Within r2SCANh, Ca₁₅Ge₈SiO₃₂ [P1] is found to have a calculated density of 3.56 g/cc and a decomposition energy (negative if stable) of 32 meV per atom.